DFT results

| compound | functional | log10 of the contact resistivity in Ω cm² |
|---|---|---|
| arsenic impurity occupying silicon site 1 in plane 2, surrounded by 4 Si, at an amorphous Ti0.33Si0.67 contact on silicon (sample 1) | a tunnelling model on r2SCAN (unrelaxed) | -9.35 |